Within r2SCAN meta-GGA, CoRuGa2 (Fm-3m) is found to have a ΔEf of -0.3 eV per atom.
Within HSE06 hybrid DFT, Ga5IrO15Si3 (P-1, No. 2) is found to have a calculated electronic band gap of 3.3 eV.
AlMoSi(010) surface (Fdd2, No. 43) was studied in r2SCAN meta-GGA, where its work function Φ equals 4.1 eV.
As3Cu2ScZr (P63mc, No. 186) was studied in r2SCAN meta-GGA, where its bulk modulus B0 equals 108 GPa.
GdMg11FeSi11O36 (P1) was studied in r2SCAN meta-GGA, where its ΔEf equals -2.9 eV per atom.
Within r2SCAN meta-GGA, Mo6PrS8 (R-3, No. 148) is found to have a bulk modulus B0 of 91 GPa.
Pd3S5Sb (P212121, No. 19) was studied in r2SCAN meta-GGA, where its bulk modulus B0 equals 55 GPa.
Within r2SCAN meta-GGA, NiRhTaTe2 (Pnma, No. 62) is found to have a ΔEf of -0.4 eV per atom.
AsMg12N4Sb3 (P4/mmm, No. 123) (face: (1 1 0), atoms: as cut) was studied in a search for surface states (r²SCAN+rVV10), where its calculated band gap at the surface equals 0.00 eV.
Within r²SCAN+rVV10, Hf4Se7Te (P3m1, No. 156) is found to have a bulk modulus B0 of 33 GPa.
Within HSE06 hybrid DFT, BiGeO6Sb (P312, No. 149) is found to have a cell volume per atom of 13 A^3/atom.
PdAlGe2Ir2Te3 (P21/c) was studied in r²SCAN+rVV10, where its formation energy with respect to competing phases equals 58 meV atom⁻¹.
Within r²SCAN+rVV10, Cd2F7Pm (P63/mmc, No. 194) (remark: 4f moments left out) is found to have a total magnetic moment per atom of 0.0 μB per atom.
GeSe3Si (C2/m, No. 12) was studied in DD-r²SCANH with spin-orbit coupling, where its offset of the lowest direct gap above the band gap computed with DD-r²SCANH equals 0.03 eV.
Within r²SCAN+rVV10, CsN8Sr4 (Fmmm, No. 69) is found to have a maximum atomic magnetic moment μ_max of 0.25 μB, a magnetic polarization J of 0.00 T and a Fermi-level spin polarization magnitude of 0.00 %.
As10Fe17MoNi(010) surface (P2, No. 3) (slab: large) was studied in r2SCAN meta-GGA, where its energy of hydrogen adsorption with the regularized-restored SCAN (r²SCAN) functional equals -0.47 eV, its energy of sulfur adsorption with the regularized-restored SCAN (r²SCAN) functional equals -0.82 eV and its r2SCAN adsorption energy of H relative to that of S equals 0.35 eV.
O4Pb2Ti (P42/mbc, No. 135) was studied in r2SCAN meta-GGA, where its ΔEf equals -2.2 eV per atom.
Within r²SCAN+rVV10, Al2Te2Se (Cc) is found to have a ΔEf of -0.7 eV per atom.
SeSi5Zr4 (Cmcm, No. 63) was studied in r2SCAN meta-GGA, where its minimum plasma frequency over all directions equals 1.27 eV, its max. eigenvalue of the ωp tensor equals 3.28 eV, its rms group velocity of electrons at the Fermi energy equals 4.30 10⁵ m/s, its resistivity scaling figure of merit ρ0 × λ equals 30.3 10⁻¹⁶ Ω m², its ρ0λ along the optimal transport axis equals 22.0 10⁻¹⁶ Ω m² and its (ρλ)_max (worst axis) equals 113.4 10⁻¹⁶ Ω m².
Within r2SCAN meta-GGA, TiNbAl2 (Amm2) is found to have a mean E_vac for a set of vacancies of 2.17 eV.
Within DD-r²SCANH with spin-orbit coupling, O13Sn3Ta2Zn2 (P-1, No. 2) is found to have a calculated electronic band gap of 5.0 eV.
Nb3O7 (P21/m, No. 11) was studied in r²SCAN+rVV10, where its bulk modulus B0 equals 76 GPa.
Within HSE06 hybrid DFT, CaMg4O5 (R-3m, No. 166) is found to have a calculated smallest direct gap of 6.13 eV.
Within r²SCAN+U, Cu3Nb7O19 (P21, No. 4) is found to have a total magnetic moment per atom of 0.0 μB per atom.